formula	space group	method	volume [Å^3/atom]
trigonal Ga$_{3}$AlN$_{4}$	P3m1, #156	vdW-DF3-opt2	11.3